At the PBEsol on r2SCAN geometries level, nickel impurity atoms dissolved in hexagonal TaSi₂ (tantalum disilicide) (P6₂22, #180) (chemical potentials bounded by the elemental phases or spontaneous vacancy formation, competing compounds not considered) (remark: the same calculation in r2SCAN missed its lab check) shows an equilibrium Ea for Si-vacancy-assisted diffusion from the ground-state site, Ta-rich of 2.67 eV and an activation energy for Si-vacancy-mediated diffusion at equilibrium under Si-rich conditions, referenced to the most stable site of 3.69 eV. At the r2SCAN+rVV10 level, the reaction Si-O + H2O → Si-OH + H-O of one molecule with one Si-O bond in non-crystalline Na₂Si₂O₅ (at one 1.57 Å bond chosen for a low-energy saddle point, where the Si under attack has 4 O neighbours and the leaving O has 1 Si and 3 Na, its other bonds lying at 92°, 100° and 147° to this one) (remark: not checked against measurements; a learned potential made the glass; other bonds change too; the search is unsure in glasses with a metal) shows a relative energy ΔE of the reactant complex (free gas + empty glass = 0) of -0.77 eV. According to r2SCAN meta-GGA, β-Ga₂O₃ (space group C2/m) doped with 3.2×10²¹ cm⁻³ Ta (8.33% substitution on the Ga sublattice) (ordered array of neutral impurities, 6 nearest-neighbor O, pure host's r2SCAN lattice, spin-orbit coupling neglected) (remark: not checked against measurements; dopant states pin the Fermi level, so the carrier count is an estimate) has a proportion of the CBM wavefunction residing on Ta of 8.0 % and a minority-minus-majority spin splitting of the conduction band minimum (CBM) of 0.116 eV. At the PBEsol on rescaled r2SCAN geometries level, a free-standing 0.92 nm diameter [10-10] nanowire of MoP (P-6m2) (26 atoms per repeat, as Mo13P13, 300 K, current along the wire) (remark: not checked against measurements; functionals differ widely on its moments) shows a ballistic conductance at -0.2 eV relative to the Fermi level of 3.48 G₀, a ballistic conductance at -0.1 eV relative to the Fermi level of 2.77 G₀, a ballistic conductance at +0.1 eV relative to the Fermi level of 4.12 G₀ and a ballistic conductance at +0.2 eV relative to the Fermi level of 4.46 G₀. According to r2SCAN with semicore states, an O atom (bonded to 1 In and 3 Zn at 1.93 to 2.34 Å) in amorphous InGaZnO₄ cooled from the melt at 270 K/ps (non-defective cell, melt-quench realization 6) (remark: such values missed their lab check; a learned potential made the glass) has a ¹⁷O C_Q of 2.67 MHz. According to ωB97M-V//ωB97X-D3(BJ), the gas-phase dissociation i-C3F7CN → (CF3)2CCN + F (parent molecule: heptafluoroisobutyronitrile) (remark: not checked against measurements) has a bond strength (BDE, 0 K) of 4.16 eV. According to r2SCAN+rVV10, a wurtzite-structured Al₀.₆₇Sc₀.₃₃N(0001) thin film with boron-terminated TiB₂(0001) top and bottom electrodes shorted together (8 cation planes thick, ordered alloy with zigzag chains of the rarer cation, AlB2-type TiB2 strained to fit the film, abrupt single-domain model, planes counted from the interface that the polarization points away from) (remark: not checked against measurements; the electrode is strained by up to 6.8%; an electrode reconstructed) has a layer-resolved density of states at EF for cation layer 1 of 0.016 per eV per cation, a layer-resolved density of states at EF for cation layer 2 of 0.0014 per eV per cation, a layer-resolved density of states at EF for cation layer 3 of 0.00019 per eV per cation, a layer-resolved density of states at EF for cation layer 4 of 4.2e-05 per eV per cation, a layer-resolved density of states at EF for cation layer 5 of 0.00033 per eV per cation and a layer-resolved density of states at EF for cation layer 6 of 0.00090 per eV per cation. According to PBEsol (partly with r2SCAN force constants) + T-matrix and Boltzmann transport, Nb on Al's site in α-Al2O3 (R-3c) (charge +2, no free-carrier scattering, 1e20 defects/cm³, averaged over directions) (remark: the same calculation in r2SCAN missed its lab check on dopants that give free carriers; the defect's scattering is probably a little low; may not be converged in the phonon mesh) has a lattice thermal conductivity at 300 K with defect scattering from force-constant changes only of 29.8 W/(m K). According to r2SCAN+rVV10, the P21/c monoclinic phase of ZrO₂ with Ge dopants occupying 6.25% of cation sites (epitaxially strained to the (111) plane of the polar phase at -2% biaxial strain, in its own lowest-energy orientation, single Zr₃₀Ge₂O₆₄ SQS) (remark: the monoclinic phase is strongly distorted) has a density ρ of 5.857 g cm⁻³ and an effective polar phonon frequency ω_eff of 321 cm⁻¹. At the ωB97M-V/SMD//B3LYP-D4 with no outer waters level, the aqueous equilibrium [WO3(OH)]⁻ + C3H4O4 ⇌ [WO2(C3H2O4)(OH)(H2O)]⁻ (ligand, in any protonation state: malonate) (remark: not checked against measurements, and ωB97M-V/SMD's mean absolute error on binding constants is 8.1 log units) shows a log_10 K (25 °C) of 4.5 and a ΔG° of reaction at 25 °C of -25.6 kJ mol⁻¹. At the ωB97M-V without VV10//ωB97X-D3(BJ) level, gaseous BMe(OH2) (name: aqua(methyl)boron) (remark: not checked against measurements) shows an isotropic static electronic polarizability of 6.57 Å3. According to r2SCAN+rVV10, NH₂/NH-terminated β-Si₃N₄(0001) (6.0/6.0 per nm²) after swapping 4.0 NH₂ per nm² for Cl (1.50 nm² surface cell) (remark: from a provisional projection) has a mean Cl-Si ICOHP for added Cl bonded to 1 Si of -7.25 eV and a mean ICOBI per Cl–Si bond, added Cl with 1 Si neighbours of 0.82. At the r2SCAN meta-GGA level, an O atom (bonded to 1 In and 2 Ga; 3.60 Å from the defect) at an O vacancy (charge 0; the missing O was bonded to 1 Ga and 3 Zn; nearest metals Zn at 1.5 Å, Zn at 1.6 Å, Zn at 1.6 Å, Ga at 2.7 Å and In at 3.5 Å) in In-Ga-Zn oxide (amorphous, 1:2:1 metal atomic ratio) (remark: not checked against measurements; a learned potential made the glass; with the core hole its sign may differ) shows an initial-state ΔBE(O 1s) vs. the O mean in the defect-free film of -0.28 eV and an initial-state O 1s core-level shift (CLS) from the same atom's binding energy in the pristine structure of 0.01 eV. At the PBE0-D3(BJ)/SMD//B3LYP-D4 level, the joint attack of HF and H₃O⁺ on Si(OH)₃-OHf(OH)₃ (a cluster representing hafnium silicate) that breaks the Si–O bond in water (associative mechanism, 3 additional explicit waters, preformed etchant complex at 1 mol/L) (remark: this method missed its lab check; includes the metal's uptake of water; the metal may hold too few waters; forms with a further bridge, which can be much lower, were left out) shows a free energy of the pre-reaction complex with respect to the isolated reactants at 25 °C of -75.4 kJ mol⁻¹, a Gibbs free energy of the first intermediate (adduct) relative to the separated reactants at 25 °C of -45.7 kJ mol⁻¹, a Gibbs energy ΔG at 25 °C of transition state 2 (2 hydrogen transfers) referenced to infinitely separated reactants of -13.2 kJ mol⁻¹, a Gibbs free energy change from the separated reactants to the second intermediate, an adduct, at 25 °C of -51.5 kJ mol⁻¹, a Gibbs energy ΔG of the Si–O bond-breaking transition state TS3 at 25 °C referenced to infinitely separated reactants of -23.7 kJ mol⁻¹ and a free energy of the product complex with respect to the isolated reactants at 25 °C of -58.4 kJ mol⁻¹. According to CCSD(T) with measured sublimation enthalpies and rev-vdW-DF2's formation energy of the solid, the reaction Ir(acac)(CO)2(g) + Al(C2H5)3(g) → IrAl(s) + CH3C(O)CHCCH2(g) + 3 C2H4(g) + 2 CO(g) + H2(g) + H2O(g) (acac: acetylacetonate) has a change in enthalpy on reaction, ΔH, at 298 K of 2.89 eV. According to rev-vdW-DF2//r2SCAN+rVV10, the reaction Si2H6(g) → Si2H5* + H* (dissociative adsorption) at the two atoms of one dimer (bare Ge and bare Ge) on otherwise H-covered Si(001)-2×1 (2.36 nm² cell) (remark: r2SCAN+rVV10 missed its lab check on barriers) has an activation barrier from the adsorbed state of 0.49 eV, a ΔETS with reactants at infinite separation as reference of 0.11 eV, a reverse activation barrier Ea(rev) of 1.69 eV and an overall energy barrier (largest rise from any state to a later one) of 0.49 eV.